DFT results

MoF6 adsorbed on bare Ta(110), coverage 0.81 per nm², intact / vdW-DF2 (remark: partly dissociated, with a bond stretched by over 18%; at best metastable, as a reacted form is lower in r2SCAN+rVV10) / d_min(F_ads-Ta_surf) 2.10 Å